When a C atom (bonded to 2 H and 2 C; C-C 1.52 to 1.54 Å) of intact adsorbed BuPO3H2 on amorphous SiO2 after drying, with 1.4 free OH/nm² and exposed, strained Si centers (coverage 0.69 per nm²) is calculated with r²SCAN ΔSCF on r²SCAN+rVV10 geometries (remark: not checked against measurements; one small patch, and a learned potential made the glass; the surface is metastable, as it has a lower form; at best metastable, as a reacted form is lower), the core-level C 1s binding-energy shift (relative to C bonded to 2 H and 2 C in gaseous BuPO3H2, 1.52 and 1.53 Å from its heavy neighbours) is 0.57 eV, the initial-state part of the C 1s shift (relative to C bonded to 2 H and 2 C in gaseous BuPO3H2, 1.52 and 1.53 Å from its heavy neighbours) is 1.18 eV and the final-state (screening) part of the C 1s shift (relative to C bonded to 2 H and 2 C in gaseous BuPO3H2, 1.52 and 1.53 Å from its heavy neighbours) is -0.61 eV.